| compound | symmetry | case | method | remark | result |
|---|---|---|---|---|---|
| ε-silver vanadium oxide | - | (100) surface plane | r2SCAN | - | valence band maximum below the vacuum level 6.65 eV |
| orthorhombic MgSe3Zn2 | Cmc21, orthorhombic | - | HSE06 with spin-orbit coupling where it matters, at 300 K | - | electron density-of-states effective mass (HSE06) 0.16 m_0 |
| trigonal Al2Si2Y | P-3m1, trigonal | - | r2SCAN | - | heat of formation -0.41 eV/atom |
| BaTeO4 | P21/c | - | G0W0 with spin-orbit coupling | - | calculated VBM–CBM gap 5.21 eV |
| CdS | P63mc | - | HSE06 | - | lattice thermal conductivity along the most conductive direction at room temperature from the Boltzmann transport equation with HSE06 13.08 W/m·K |
| orthorhombic Ag2BaSe4Si | I222, orthorhombic | temperature: 300, mass of: Ag, mass: 197.0 | Boltzmann equation in r2SCAN, with Ag's mass set to 197 | - | mean relative phonon linewidth at room temperature (BTE, r2SCAN, one element's mass changed) 10.33 % |
| Ag2CdZn3Ga2S8 | P1 | - | HSE06 | - | calculated smallest direct band-gap energy Eg,dir 2.67 eV |
| orthorhombic AlSiW | Fdd2, orthorhombic | - | r2SCAN | - | net magnetization 0.00 μB/atom |
| Mn2Ge | Fmmm | - | r2SCAN | - | heat of formation -0.08 eV/atom |
| Cu2GeTeS2 | Imm2 | (010) surface | r2SCAN | - | specific surface energy 0.40 J/m2 |
| 1T-molybdenum disulfide | - | (01-12) surface plane | r2SCAN+rVV10 | perhaps lowered by a distortion | specific surface energy 0.27 J/m2 |
| delta-LiO5V2 | - | - | HSE06+D3 | - | heat of formation -2.40 eV/atom |